First-principles data

Crystal; Symmetry; Functional; Remark; Energy of formation [eV per atom]
orthorhombic AuZnPd2Sc2; Amm2, #38; r2SCAN+SOC; -; -0.8
rhombohedral Sn2ZrSe6; R-3, #148; r2SCAN+D3(BJ); -; -0.7
hexagonal MgGeO2; P63mc, #186; r2SCAN; doubtful: it includes the strain energy of another functional's geometry; -1.7
monoclinic Sc2Te2Se; Cc, #9; PBEsol; -; -1.3
Cs6OS2; P-3m1; r2SCAN+D3(BJ); -; -1.2
Ir2Ni2GeSi; P4mm; PET-OMat-S (machine-learned potential); -; -0.3
orthorhombic Pb2AcNaSe2S2; Imm2, #44; optB88-vdW; -; -1.3
rhombohedral TaSrN2; R-3m, #166; PBEsol; -; -1.2
orthorhombic GaAu3Ba2; Pmm2, #25; PBEsol; -; -0.7
tetragonal BiScS; P4/nmm, #129; PBEsol+SOC; doubtful: it includes the strain energy of another functional's geometry; -0.9
orthorhombic ZrTi2C3; Immm, #71; PBEsol; -; -0.9
tetragonal SnYZn2N; P4/mmm, #123; vdW-DF3-opt1; doubtful: it includes the strain energy of another functional's geometry; -0.4
orthorhombic zirconium orthogermanate; Pmn21, #31; r2SCAN+D3(BJ); doubtful: it includes the strain energy of another functional's geometry; -2.7
rhombohedral HfSeH2; R3m, #160; vdW-DF-cx; -; -0.9
BaSr2S3; Immm; PBEsol; -; -2.0
tetragonal Al4Si; I4/m, #87; LDA; -; 0.1
triclinic ordered AgAlSeTe0.5S0.5; P1, #1; mBEEF; -; -0.7
monoclinic Ga2InSc6S3; C2/m, #12; HSE06; -; -1.3
monoclinic Ni3Fe2Mn; P2/m, #10; optB88-vdW; doubtful: it includes the strain energy of another functional's geometry; 0.0
rhombohedral Sn3Al3Sr2BaH3; R3, #146; MACE-MPA-0 (machine-learned potential); -; -0.5
W2MoSiC4; P3m1; r2SCAN-L; -; 0.3
In2AlGaSbAs3; Cm; PET-OMat-S (machine-learned potential); -; -0.2
Ga4Se7S; P1; PET-OMAD-S (machine-learned potential); -; -0.4
rhombohedral PtRu3Sc2; R-3m, #166; LDA; doubtful: it includes the strain energy of another functional's geometry; -0.5